Calculated properties

| crystal | symmetry | system | method | result |
|---|---|---|---|---|
| ordered Ga$_{1.5}$Al$_{0.5}$O$_{3}$ | R3 | biaxially strained by +2% in the (0001) plane, cell otherwise fixed | DFT (LDA) | directionally averaged hole effective mass (harmonic mean) 1.538 m_e; strain energy per atom 13.37 meV/atom; avg. in-plane stress (+ = tension) 11.09 GPa |
| ordered Ge$_{0.25}$Si$_{0.75}$ | Fmm2 | - | Tersoff (force field) | volume per atom 21.9 Å³/atom |
| Mn$_{3}$FeSi$_{4}$ | R3 | +3% shear deformation between [1$\bar{1}$00] and [11$\bar{2}$0] | PET-OMat-S (machine-learned potential) | strain energy per atom 4.162 meV/atom; τ 3.941 GPa |
| ZrMoN$_{2}$ | P$\bar{6}$m2 | at a pressure of 5 GPa | WC | computed electronic band gap 0.00 eV |